Computed values

- bcc elemental tantalum, (110) facet, 7.0 Å slab: MS2 (remark: doubtful: it includes the strain energy of another functional's geometry) surface energy 2.69 J/m2; vs expt.: Ta (bcc, Im-3m): mean surface energy 2.8 J/m²
- CuAgCo (I4mm, no. 107), (110) facet, 9.2 Å slab: MACE-MPA-0 (machine-learned potential) surface energy 1.13 J/m2
- FeNi (R-3m, no. 166), (11-20) facet, 8.8 Å slab: PW91 (remark: doubtful: it includes the strain energy of another functional's geometry) surface energy 2.21 J/m2
- Bi2In2Ni3 (C2/m, no. 12), (001) facet, 15.4 Å slab: GGA-PBEsol surface energy 0.72 J/m2
- AgAu3 (C2/m, no. 12), (010) facet, 5.7 Å slab: EAM (force field) surface energy 1.12 J/m2
- ThCr2Si2-type Co2ScSi2, (100) facet, 5.6 Å slab: SevenNet-0 (machine-learned potential) surface energy 1.96 J/m2
- ordered CdSe0.2Te0.8 (R3m, no. 160), (010) facet, 9.1 Å slab: GGA-PBE (remark: doubtful: it includes the strain energy of another functional's geometry) surface energy 0.23 J/m2
- TlMoCs2F6 (Fm-3m, no. 225), (110) facet, 13.5 Å slab: DFT-LDA (remark: doubtful: it includes the strain energy of another functional's geometry) surface energy 0.33 J/m2
- ordered Hf0.5Zr0.5 (P-6m2, no. 187), (11-20) facet, 9.5 Å slab: PET-MAD-S 1.6 (machine-learned potential) surface energy 1.97 J/m2
- LiSbTe2 (P-421m), (100) surface, 3.7 Å film: rev-vdW-DF2 (remark: doubtful: it includes the strain energy of another functional's geometry) surface energy 0.46 J/m2
- rock-salt TiC (Fm-3m), (001) surface, 10.7 Å film: r²SCAN+rVV10 (remark: doubtful: it includes the strain energy of another functional's geometry) surface energy 2.09 J/m2; vs expt.: TiC (Fm-3m): mean surface energy 1.19 J/m² (face)
- Hg2MgSeTe2 (I-4m2), (100) surface, 6.9 Å film: PET-OMAD-S (machine-learned potential) surface energy 0.24 J/m2